formula & theory & result \\
\hline
arsenic incorporated interstitially in an amorphous Ti$_{0.50}$Si$_{0.50}$ film contacting Si (site 3 of sample 17, with 4 titanium and 4 silicon neighbors) & r²SCAN (VASP, relaxed, k points: 4) & segregation energy from the bulk -0.31 eV; shift of the electron barrier 0.035 eV; volume added by the dopant 15.3 Å³ \\
Sb in a void of the film (site 1, with 4 Ti and 5 Si as neighbours) at a contact of amorphous Ti0.50Si0.50 on Si, sample 23 & r²SCAN (VASP, relaxed, k points: 4, spin orbit: False) & segregation energy from the bulk -0.92 eV; shift of the electron barrier -0.055 eV; volume added by the dopant 15.3 Å³ \\
boron dopant replacing silicon at site 4 of atomic plane 3 (coordinated by 4 Si) at the interface between silicon and amorphous Ti$_{0.33}$Si$_{0.67}$, sample 4 & HSE06 + spin-orbit coupling & segregation energy from the bulk -0.26 eV; shift of the electron barrier 0.742 eV \\
phosphorus dopant replacing silicon at site 2 of atomic plane 4 (coordinated by 4 Si) at the interface between silicon and amorphous Co$_{0.50}$Si$_{0.50}$, sample 1 & r²SCAN (our DFT code, on VASP's structure) & segregation energy from the bulk -0.63 eV; shift of the electron barrier -0.550 eV \\
As-for-Ge substitution at plane 4, site 3 (1 Ge + 3 Si coordination) in a-Ti$_{0.50}$(Si,Ge)0.50-on-Si$_{0.5}$Ge$_{0.5}$ contact sample 2 & HSE06 (our DFT code, unrelaxed) & segregation energy from the bulk -0.31 eV; shift of the electron barrier -0.434 eV \\
Se-for-Si substitution in layer 1 of wide a-Ti$_{0.50}$(Si,Ge)0.50/Si$_{0.5}$Ge$_{0.5}$ interface sample 6 (site 1, NN: 1 Ge + 3 Si) & HSE06 + spin-orbit coupling & segregation energy from the bulk -1.79 eV; shift of the electron barrier -0.300 eV \\
Ga-doped a-Ti$_{0.50}$Si$_{0.50}$/Si contact sample 7 (dopant on Si site 2, layer 2, coordination: 1 Ti + 4 Si) & r²SCAN (VASP, relaxed, k points: 4) & segregation energy from the bulk -0.76 eV; shift of the electron barrier 0.113 eV; volume added by the dopant -0.745 Å³ \\
In for Si in plane 3 (site 4, with 4 Si as neighbours) at a contact of amorphous Ti0.33Si0.67 on Si, sample 2 & HSE06 (our DFT code, unrelaxed, k points: 2, spin orbit: False) & segregation energy from the bulk -1.11 eV; shift of the electron barrier 0.610 eV \\
Ga for Si in plane 2 (site 3, with 2 Ge and 2 Si as neighbours) at a contact of amorphous Ti0.50(Si,Ge)0.50 on Si0.5Ge0.5, wide sample 6 & HSE06 (VASP, unrelaxed, spin: True) & segregation energy from the bulk -0.43 eV; shift of the electron barrier 0.262 eV \\
selenium dopant replacing silicon at site 1 of atomic plane 2 (coordinated by 4 Si) at the interface between silicon and amorphous Ti$_{0.50}$Si$_{0.50}$, sample 19 & HSE06 + spin-orbit coupling & segregation energy from the bulk -2.15 eV; shift of the electron barrier -0.299 eV \\
In-for-Ge substitution at plane 3, site 3 (2 Ge + 2 Si coordination) in a-Ti$_{0.50}$(Si,Ge)0.50-on-Si$_{0.5}$Ge$_{0.5}$ contact sample 10 & r²SCAN (VASP, unrelaxed, k points: 4, spin orbit: False) & segregation energy from the bulk -0.39 eV; shift of the electron barrier 0.357 eV \\
P for Si in the film (site 8, with 4 Ti and 5 Si as neighbours) at a contact of amorphous Ti0.50Si0.50 on Si, wide sample 4 & r²SCAN (VASP, relaxed) & segregation energy from the bulk -0.49 eV; shift of the electron barrier 0.044 eV; volume added by the dopant 8.90 Å³ \\
Al impurity occupying Si site 5 in layer 1 of an amorphous Ti$_{0.50}$Si$_{0.50}$ contact to Si (2 Ti and 3 Si neighbors, wide sample 9) & HSE06 + spin-orbit coupling & segregation energy from the bulk -1.54 eV; shift of the electron barrier 0.034 eV \\
C in a film-side void at the a-Ti$_{0.50}$Si$_{0.50}$/Si interface (sample 4, site 2, neighbors: 1 Ti) & r²SCAN (VASP, relaxed, cutoff ev: 500) & segregation energy from the bulk -1.04 eV; shift of the electron barrier 0.188 eV; volume added by the dopant 13.0 Å³ \\
Sn for Si in plane 2 (site 1, with 4 Si as neighbours) at a contact of amorphous Ni0.50Si0.50 on Si, sample 4 & HSE06 + spin-orbit coupling & segregation energy from the bulk 0.03 eV; shift of the electron barrier -0.039 eV \\
B_Si in the film at the a-Ti$_{0.50}$(Si,Ge)0.50/Si$_{0.5}$Ge$_{0.5}$ interface (sample 4, site 4, neighbors: 3 Ti, 2 Ge, 2 Si) & r²SCAN (VASP, relaxed) & segregation energy from the bulk -0.52 eV; shift of the electron barrier -0.067 eV; volume added by the dopant -2.55 Å³ \\